DFT results

We ran transition-state theory on HSE06-D3(BJ)//r2SCAN+rVV10 on the reaction N-H* + HfCl4 → N-HfCl3* + HCl on aminated monoclinic HfO₂(001) with 3.8 × 10¹⁴ cm⁻² bridging NH₂ and 3.8 × 10¹⁴ cm⁻² bridging OH (cell footprint 1.06 nm², gas pressure set to 10 Pa) (remark: r2SCAN+rVV10 missed its lab check on sticking probabilities; the slab has a lower form; with estimated vibrations) and found that its log10(k/s⁻¹) from the adsorbed state at 250 °C is -0.3.